monoclinic ordered Mg0.5Zn0.5O (space group Cm, monoclinic), -1% isotropic strain within the (001) plane / PET-MAD-S 1.6+D3(BJ) (machine-learned potential) / mean atomic volume: 12 Å³/atom
Pb4SnSe5 (space group I4/mmm), -1% biaxial strain in the (001) plane / LAK / E(ε) − E(0): 2.402 meV/atom / average of the two in-plane principal stresses (tension taken as positive): -1.270 GPa
HfTaNbN3 (space group P21/m) / PBEsol / DOS within ~0.4 eV of EF: 0.297 states/eV per atom
tetragonal TiTaRu2 (space group P4/mmm, tetragonal), +1% [001] uniaxial strain / PET-OMat-S (machine-learned potential) (remark: without LO-TO splitting) / top zone-centre optical mode: 270 1/cm